First-principles data

DFT-r2SCAN predicts that BiSnMn [Fmmm] (-2.25% (010) biaxial strain) has a density of states within about 0.2 eV of the Fermi level of 0.551 states/eV per atom, a spin polarisation near the Fermi level of -30.97 % and a largest spin moment on one atom of 3.594 μB.
DFT (LDA) predicts that cubic VSrO3 [Pm-3m] (-0.5% (110) biaxial strain) (remark: doubtful) has a net magnetic moment of 0.05 μB/atom.
DFT-PBEsol predicts that ordered Na0.5Li0.5BF4 [Amm2] (remark: without LO-TO splitting) has a highest zone-center phonon frequency of 1072 cm-1.
MACE-MPA-0 (machine-learned potential) gives Cd2PI [P3m1] a lowest optical phonon at the zone centre (negative if imaginary) of 29.10 cm⁻¹.
revPBE predicts that K2TaNbO6 [P4mm] (+1% biaxial strain in the (001) plane) (remark: doubtful) has a mean electron effective mass of 0.43 m_e.
r2SCAN+rVV10 gives Pt3Se4Te2 [P3m1] (+2% (0001) biaxial strain) a calculated band gap of 0.00 eV.
DFT-PBEsol gives Na2GeO2 [P212121] a hole mass (harmonic mean over directions) of 2.044 m_e, a shear modulus (Hill average) of 27.89 GPa, a Young's modulus (Hill average) of 68.19 GPa, a Poisson's ratio (Hill average) of 0.223 and a longitudinal speed of sound in a polycrystal of 4.802 km/s.
MACE-MPA-0 (machine-learned potential) predicts that Nb2ZrBa3O9 [P-3m1] has an elastic constant C44 of 82.64 GPa.
WC predicts that Cr2LaKO6 [P4/mmm] has a net magnetic moment of 0.40 μB/atom.
GW (G0W0 from LDA) gives MgNaP [P63mc] (+2.25% (0001) biaxial strain) a calculated smallest direct gap of 1.632 eV.
DFT-r2SCAN predicts that MnFePt3Ni3 [P-4m2] (-1.5% biaxial strain in the (001) plane) has a volume of 12.9 Å³/atom.
r2SCAN+D3(BJ)-ATM gives IrTaO4 [P21/c] (at a pressure of 20 GPa) a mean electron effective mass of 0.84 m_e.